Simulation summary

When a t-Hf0.5Zr0.5O2 (101) slab in vacuum (P42/nmc, 6 cation layers) (indexed on a 3.6 × 3.6 × 5.2 Å cell, Hf and Zr in alternate planes, bare, 2 Lu for Hf and 1 O vacancy per 45 Å² cell, dopants in the outermost cation layer) is calculated with r²SCAN+rVV10 (remark: not checked against measurements; the doped film is only metastable), the mean effective coordination number of Lu is 6.1, the mean bond length of Lu is 2.247 Å, the mean Bader charge of Lu is 2.15 e, the shortest distance from Lu to Lu is 3.61 Å, the shortest distance from Lu to O vacancy is 2.22 Å and the mean change in the bond vectors far from the dopants is 0.01 Å.